Q: What does PBEsol on rescaled r2SCAN geometries give for a freestanding 0.64 nm thick membrane with (001) surface orientation, made of orthorhombic TiSi2 (Fddd) (with a the shortest axis and c the longest, 3 atomic layers) (remark: this method missed its lab check on elements' work functions)?
A: The work function is 3.85 eV.

Task: estimate the r2SCAN+rVV10 result for I adsorbed on clean Al(111), coverage 7.3 nm⁻² (0.83 nm² cell) (remark: a rebuilt layer, which a real surface needn't reach; this method missed its lab check on level shifts).
Answer: work function 5.39 eV and change in work function from the unmodified surface 1.20 eV

Task: estimate the r2SCAN+rVV10 result for an inhibitor layer of (dimethylamino)trimethylsilane (bound by SiMe3(NMe2) → SiC5H14N* + ½ H2) on bare Cu(100) (1.01 nm² cell, 1.0 molecules per nm²).
Answer: work function 3.56 eV

Q: What does DFT (r2SCAN) give for a free-standing [2-1-10] NW (diameter 0.48 nm) of hexagonal MoP (P-6m2) (4 atoms per repeat, as Mo2P2) (remark: this method missed its lab check on elements' work functions)?
A: The work function is 4.46 eV.

Task: estimate the rev-vdW-DF2//r2SCAN+rVV10 result for initially bare cubic TaN(100), after replacing 2.6 N per nm² by O (0.77 nm² cell) (remark: a rebuilt layer, which a real surface needn't reach; r2SCAN+rVV10's magnetism here may be an artefact; the starting surface has a lower form).
Answer: work function 5.03 eV and change in work function from the unmodified surface 1.52 eV

Q: What does RPBE on rescaled r2SCAN geometries give for a free-standing 3.02 nm thick (111) film of W (Im-3m) (33 atomic layers) (remark: this method missed its lab check on elements' work functions)?
A: The work function is 4.04 eV.

Task: estimate the r2SCAN+rVV10 result for pseudomorphic V on O-terminated TiN(111) (1 ML O at the next N positions) (2 monolayers) (remark: an idealized termination).
Answer: work function 3.59 eV, shortest distance from the first layer to substrate O 2.11 Å, Bader charge per atom of the first layer 0.65 e, magnitude of the top layer's Hirshfeld spin moment per atom 2.52 μB and top layer's d-band centre relative to the Fermi level 0.87 eV

Q: What does r2SCAN+rVV10 give for a pseudomorphic Mo film on the bare W-terminated WC(0001) surface (1 monolayer)?
A: The work function is 4.46 eV, the shortest distance from the first layer to substrate W is 2.57 Å, the Bader charge per atom of the first layer is -0.05 e, the magnitude of the top layer's Hirshfeld spin moment per atom is 0.00 μB and the top layer's d-band centre relative to the Fermi level is -0.09 eV.

Task: estimate the rev-vdW-DF2 result for Zn adlayer on the Ni(111) surface (0.85 nm² cell).
Answer: work function (16.5 per nm²) 4.75 eV, mean Bader charge per adsorbate (16.5 per nm²) 0.09 e, work function (18.9 per nm²) 4.72 eV and mean Bader charge per adsorbate (18.9 per nm²) 0.08 e

Q: What does RPBE on rescaled r2SCAN geometries give for a freestanding 3.07 nm thick membrane with (111) surface orientation, made of cubic CoSi2 (Fm-3m) (30 atomic layers, both faces Si-terminated and cut 0.77 Å above the next Co layer, with 8.2 H atoms/nm² adsorbed in an ordered layer on the top face) (remark: this method missed its lab check on elements' work functions)?
A: The work function (mean of the top and bottom faces) is 4.58 eV.

Q: What does DFT (r2SCAN) give for a free-standing [111] NW (diameter 0.49 nm) of cubic Ta (Im-3m) (3 atoms per repeat) (remark: this method missed its lab check on elements' work functions; magnetic here, unlike the bulk, perhaps spuriously)?
A: The work function is 4.03 eV.

Task: estimate the r2SCAN+rVV10 result for O adsorbed on clean Pt(111), coverage 7.5 nm⁻² (0.80 nm² cell) (remark: a rebuilt layer, which a real surface needn't reach; r2SCAN+rVV10's magnetism here may be an artefact; this method missed its lab check on level shifts).
Answer: work function 6.30 eV and change in work function from the unmodified surface 0.51 eV